crystal  space group  system  theory  remark  net spin magnetic moment per cell [Bohr magnetons]  largest on-site spin moment [Bohr magnetons]
lanthanum aluminum oxide (LaAl₃O₆)  C2/c  Sr_La, 1/4 substitution  r2SCAN+D3(BJ)  -  1  0.369
CdHg3S4  Pmn21  Au substituting for Cd, 1 in 4  HLE17  doubtful: the moment doesn't fit the electron count, so bands are partly filled on this k-mesh  0.866  0.153